Calculated properties

[RPBE//r²SCAN+rVV10] amorphous SiO2 with 4.1 Si-CH3 per nm², etch step (*O)3Si(CH3) + HF(g) + H2O(g) → (*O)2SiF(CH3) + *OH + H2O(g) (HF breaking the Si-O back bond, with H2O as the proton's relay), at the Si that starts bonded to O at 1.61, O at 1.64, O at 1.66 and C at 1.84 Å, whose 1.66 Å bond breaks, 1.45 nm² cell (remark: not checked against measurements; may include the release of crowding strain; one patch of a glass that a learned potential made; one site of one small amorphous model): ΔE (separated reactants → separated products) = -1.71 eV, reaction energy before product desorption (relative to isolated reactants) = -1.96 eV
[optB88-vdW//rev-vdW-DF2] Ni–CH3CH(CH3)NC(CH2)NCH(CH3)CH3 bond cleavage, Ni(CH3CH(CH3)NC(CH2)NCH(CH3)CH3)* → Ni* + CH3CH(CH3)NC(CH2)NCH(CH3)CH3*, on Ni/Si-terminated NiSi (111) (remark: this method puts whole depositions too far uphill): ΔE_rxn (species adsorbed separately) = 0.03 eV
[RPBE//rev-vdW-DF2] reaction SiI* + H* → HI* + Si* on Si-terminated tetragonal MoSi2(112) precovered with 7.3 Si per nm², cell cross-section 1.24 nm^2 (remark: not checked against measurements; the surface itself rearranges; the layer rearranges into a lower form than its reference; an adsorbed state may be short-lived; the search may have missed a lower arrangement of the layer): ΔE_rxn (species adsorbed separately) = 1.27 eV
[RPBE//rev-vdW-DF2] surface reaction cyclo[CH(CH2CH3)CH2CH2CH2CH2](ads) → cyclo[C(CH2CH3)CH2CH2CH2CH2](ads) + H(ads) on Rh(211) (remark: not checked against measurements): ΔE_rxn (species adsorbed separately) = -0.03 eV
[rev-vdW-DF2] the reaction Mo(PF)* → Mo* + PF* on Mo(110) (remark: this method puts whole depositions too far uphill): ΔE_rxn (species adsorbed separately) = -0.01 eV
[optB88-vdW//rev-vdW-DF2] reaction Ru(PhEt)(chd)* → Ru(cyclo[CH2CHCHCHCHCH])(PhEt)* + H* on Ru(0001), PhEt: ethylbenzene, chd: 1,3-cyclohexadiene (remark: this method puts whole depositions too far uphill): ΔE_rxn (species adsorbed separately) = -1.96 eV
[optB88-vdW//r²SCAN+rVV10] β-Si3N4(0001) with 6.0 OH and 6.0 NH per nm², reaction [C4H12NSi]* + Ru(tmm)(CO)3 → [C4H12NSi]Ru(tmm)(CO)2* + CO (Ru(tmm)(CO)3 = tricarbonyl(trimethylenemethane)ruthenium) at a full inhibitor layer of bis(dimethylamino)dimethylsilane (bound by SiMe2(NMe2)2 + H* → SiC4H12N* + C2H7N; 2.0 per nm²), less one molecule per cell,, 1.50 nm² cell (remark: not checked against measurements; the slab has a lower form): ΔE, separated reactants → adsorbed products = 0.89 eV, ΔE_rxn (separated reactants → separated products) = 0.90 eV
[r²SCAN+rVV10//rev-vdW-DF2] the reaction SiCl2I* → SiCl2* + I* on Ru/Si-terminated CsCl-type RuSi(110) (remark: not checked against measurements): ΔE_rxn (species adsorbed separately) = -0.15 eV
[r²SCAN+rVV10//rev-vdW-DF2] the reaction C2* → 2 C* on Si-terminated C49-TiSi2(021) (axes a < c < b) (remark: not checked against measurements): ΔE_rxn (species adsorbed separately) = -0.97 eV
[HSE06-D3(BJ)//r²SCAN+rVV10] otherwise H-covered Si(001)-(2×1) with an in-plane strain of −1.5%, reaction Cl* + H* → HCl(g) (recombinative desorption) with one atom from each of two neighbouring top atoms that aren't dimerised (SiH-Cl and SiH-H), periodic surface cell, 2.29 nm² (remark: not checked against measurements): energy change of reaction, final state = separated products = 0.89 eV, ΔE_rxn (adsorbed products, before desorption) = 0.73 eV, desorption energy of the volatile product = 0.17 eV
[HSE06-D3(BJ)//r²SCAN+rVV10] amorphous Al2O3 surface bearing 7.2 OH groups per nm², reaction O-H* + BuCN → O-(BuCN·H)* (BuCN = pentanenitrile), simulation cell cross-section 1.11 nm² (remark: not checked against measurements; one patch of a glass that a learned potential made; the slab has a lower form): ΔE, separated reactants → adsorbed products = -0.80 eV
[rev-vdW-DF2//r²SCAN+rVV10] bare TiN(100), reaction RuCp2 → C10H9Ru* + H* (by C-H scission, with the H going to the surface's N; RuCp2 = bis(cyclopentadienyl)ruthenium) at a full inhibitor layer of acetic acid (bound by AcOH → C2H3O2* + ½ H2; 5.6 per nm²), 1.78 nm² cell (remark: not checked against measurements; a product has no bond to the surface, and might desorb): ΔE, separated reactants → adsorbed products = 2.50 eV